r2SCAN ΔSCF on r2SCAN+rVV10 geometries predicts that a Xe atom (bonded to 2 F) of intact adsorbed XeF2 on bare TiO2 anatase (101) surface (surface coverage 0.86 nm⁻²) (remark: not checked against measurements; at best metastable, as a reacted form is lower) has a Xe 3d5/2 CLS in the initial-state approximation, relative to Xe bonded to 2 F in an isolated XeF2 molecule of 0.70 eV.